Computed values

We ran DFT-PBEsol on In3Ga3Sb2P4 [Cm, no. 8] ((001) biaxial strain, ε = -1.6%) and found that its volume is 24.7 Å³/atom. When Mn3MoRu2 [P4/mmm, no. 123] is calculated with PET-OMat-S (machine-learned potential), the volume is 13.6 Å³/atom. When MgCd2ZnTe4 [R3m, no. 160] is calculated with PET-OMat-S+D3(BJ) (machine-learned potential), the volume is 32.6 Å³/atom. When ordered PtSe0.5S0.5 [Fmmm, no. 69] is calculated with PET-OMAD-S (machine-learned potential), the volume is 19.8 Å³/atom. When Nb4Cu [C2/m, no. 12] is calculated with DFT-PBEsol, the volume is 16.5 Å³/atom. When VWIrCu [Pmmm, no. 47] is calculated with HSE12, the volume is 13.5 Å³/atom. We ran DFT-r2SCAN on ilmenite-type ZnTiO3 [R-3] and found that its volume is 10.3 Å³/atom. We ran HSE12s on SrZn2GaSi [I4mm] (+1.6% uniaxial strain along [100]) and found that its volume is 20.3 Å³/atom. We ran DFT-HSE06 on RbK4CuSb2 [R-3m, no. 166] and found that its volume is 37.1 Å³/atom. We ran DFT-HSE06 on Pb2HgSn3Se6 [C2/m] and found that its volume is 28.2 Å³/atom. When AuAsS2 [P-1] is calculated with OFR2, the volume is 23.5 Å³/atom. When Fe2CoPd3 [P2/m] is calculated with r2SCAN+rVV10, the volume is 13.4 Å³/atom. We ran HSE06+D3(BJ) on hexagonal Sb2Te ((0001) biaxial strain, ε = +2%) and found that its volume is 30.1 Å³/atom. When In2Ga2PSbAs2 [Pm] is calculated with DFT (LDA), the volume is 25.5 Å³/atom. We ran PET-MAD-S 1.6 (machine-learned potential) on Cd2GeSiAs4 [I-42m, no. 121] and found that its volume is 24.8 Å³/atom. When ZrTiS4Br4 [C2, no. 5] is calculated with PET-OMat-S+D3(BJ) (machine-learned potential), the volume is 24.5 Å³/atom. When FrCs3I4 [Cmmm, no. 65] is calculated with PET-MAD-S 1.6 (machine-learned potential), the volume is 60.5 Å³/atom. We ran DFT-PBEsol on ScGa2N3 [Immm] and found that its volume is 10.1 Å³/atom. When ScZrN [P-6m2, no. 187] ((11-20) biaxial strain, ε = +1.5%) is calculated with rev-vdW-DF2, the volume is 16.2 Å³/atom. When AuSnSb [F-43m, no. 216] is calculated with DFT-HSE06, the volume is 26.0 Å³/atom. We ran DFT-r2SCAN on Ta2TiW5 [Pmm2, no. 25] and found that its volume is 16.7 Å³/atom. When CsScS2 [P63/mmc] is calculated with rVV10, the volume is 26.0 Å³/atom. When CaGa2SiPN3 [Cm, no. 8] is calculated with DFT-r2SCAN, the volume is 13.8 Å³/atom. We ran DFT-HSE06 on Rh7Ga [Fm-3m, no. 225] and found that its volume is 13.5 Å³/atom. When HfNbC2 [R3m] is calculated with PET-OMat-S (machine-learned potential), the volume is 12.3 Å³/atom. We ran DFT-r2SCAN on Fe2BiSbO8 [Immm, no. 71] (uniaxially strained by +1.6% along [100]) and found that its volume is 11.6 Å³/atom. We ran DFT-r2SCAN on Y6Zn3AlGa2 [Immm] and found that its volume is 22.8 Å³/atom. When SrBi2S4 [R-3m, no. 166] is calculated with DFT (LDA), the volume is 25.1 Å³/atom. When Li2BaS2 [P-3m1, no. 164] is calculated with PET-OMat-S+D3(BJ) (machine-learned potential), the volume is 21.9 Å³/atom. When BaPt3 [R-3m] (-1.5% uniaxial strain along [11-20]) is calculated with BEEF-vdW, the volume is 25.1 Å³/atom. We ran r2SCAN+D4 on Cd7S4TeSe2 [Cm, no. 8] and found that its volume is 27.3 Å³/atom. We ran HSE12s on La2Fe2Al2C [C2/m, no. 12] and found that its volume is 19.1 Å³/atom.